Simulation summary

Compound, Case, Functional, Remark, Initial-state O 1s binding-energy shift (relative to its element's mean in the defect-free film) [eV], Initial-state O 1s binding-energy shift (relative to the same atom without the defect) [eV]
"amorphous multicomponent oxide with In, Ga and Zn cations in a mole ratio of 4:1:1", "O atom (bonded to 3 In; 1.95 Å from the defect) at interstitial H (charge +1; as a hydroxyl; nearest metals In at 2.7 Å, In at 2.7 Å, In at 2.8 Å, In at 3.0 Å and In at 3.1 Å)", r2SCAN, "not checked against measurements; a learned potential made the glass; the structure isn't a minimum in HSE06; includes a lasting rearrangement of the glass; without the cell's charged background, about 0.2 eV higher per unit of positive charge; with the core hole its sign may differ", -0.05, -0.11
"amorphous multicomponent oxide with In, Ga and Zn cations in a mole ratio of 1:3:6", "O atom (bonded to 1 In, 1 Ga and 1 Zn; to 1 In and 2 Ga without the defect; 3.18 Å from the defect) at an O vacancy holding one H (charge +1; as H on metal; the missing O was bonded to 2 In, 1 Ga and 1 Zn; nearest metals In at 1.8 Å, Zn at 2.2 Å, Ga at 2.2 Å, In at 2.5 Å and Zn at 3.4 Å)", r2SCAN, "not checked against measurements; a learned potential made the glass; includes a lasting rearrangement of the glass; without the cell's charged background, about 0.2 eV higher per unit of positive charge; with the core hole its sign may differ", 0.16, 0.18
"amorphous multicomponent oxide with In, Ga and Zn cations in a mole ratio of 5:1:6", "O atom (bonded to 2 In and 2 Zn; to 1 In and 2 Zn without the defect; 2.96 Å from the defect) at an O vacancy holding two H (charge 0; as two H on metals; the missing O was bonded to 2 In and 1 Ga; nearest metals Ga at 1.8 Å, In at 2.1 Å, Zn at 3.0 Å, In at 3.2 Å and Zn at 3.4 Å)", r2SCAN, not checked against measurements; a learned potential made the glass; includes a lasting rearrangement of the glass; with the core hole its sign may differ, 0.18, -0.10
a-InGaZnO4 (cooling rate 3 K/ps), "O atom (bonded to 2 In, 1 Ga and 1 Zn; 3.02 Å from the defect) at an O vacancy holding one H (charge +1; as H on metal; the missing O was bonded to 2 In and 1 Ga; nearest metals Ga at 1.9 Å, In at 2.0 Å, In at 2.4 Å, Ga at 3.3 Å and Zn at 3.4 Å)", r2SCAN, "not checked against measurements; a learned potential made the glass; without the cell's charged background, about 0.2 eV higher per unit of positive charge; with the core hole its sign may differ", 0.17, 0.11
amorphous oxide of In and Ga in the atomic ratio 1:1, "O atom (bonded to 3 In and 1 Ga; 2.82 Å from the defect) at an O vacancy holding one H (charge -1; as H on metal; the missing O was bonded to 1 In and 2 Ga; nearest metals Ga at 1.9 Å, Ga at 2.1 Å, In at 2.2 Å, In at 3.5 Å and Ga at 3.7 Å)", r2SCAN, "not checked against measurements; a learned potential made the glass; metals trap two of the electrons, and in HSE06 such forms are almost never as stable as charge +1; without the cell's charged background, about 0.2 eV higher per unit of positive charge; with the core hole its sign may differ", 0.73, -0.07
amorphous Ga-Zn oxide (Ga:Zn = 2:1), "O atom (bonded to 3 Ga; 3.50 Å from the defect) at interstitial H (charge +1; as a hydroxyl; nearest metals Ga at 2.4 Å, Zn at 2.5 Å, Ga at 2.7 Å, Ga at 2.8 Å and Zn at 2.8 Å)", r2SCAN, "not checked against measurements; a learned potential made the glass; without the cell's charged background, about 0.2 eV higher per unit of positive charge; with the core hole its sign may differ", 0.23, 0.22
"amorphous multicomponent oxide with In, Ga and Zn cations in a mole ratio of 1:1:2", "O atom (bonded to 1 In and 3 Zn; 2.90 Å from the defect) at an O vacancy (charge 0; the missing O was bonded to 1 Ga and 3 Zn; nearest metals Ga at 1.4 Å, Zn at 1.7 Å, Zn at 2.0 Å, Zn at 2.2 Å and In at 2.9 Å)", r2SCAN, not checked against measurements; a learned potential made the glass; with the core hole its sign may differ, -0.23, 0.14
"amorphous multicomponent oxide with In, Ga and Zn cations in a mole ratio of 1:3:2", "O atom (bonded to 3 Ga; 2.56 Å from the defect) at interstitial H (charge -1; as H on metal; nearest metals Ga at 1.5 Å, Zn at 2.6 Å, Ga at 3.0 Å, Ga at 3.0 Å and Ga at 3.1 Å)", r2SCAN, "not checked against measurements; a learned potential made the glass; usually not the lowest form at this charge; without the cell's charged background, about 0.2 eV higher per unit of positive charge; with the core hole its sign may differ", 0.18, -0.85